[HSE06] (10-10) beta-CN2Sr surface (R-3m, rhombohedral), 6.8-Å-thick slab: E_vac − E_CBM = 2.83 eV
[PBE0-1/3] alpha-SSn, calcium-for-tin substitution, substitution level 1/16: theoretical largest spacing between adjacent energy levels near the Fermi level = 2.355 eV, theoretical HOMO-LUMO gap = 2.355 eV [lab value: undoped SSn (orthorhombic, Pnma): band gap 1.08 eV]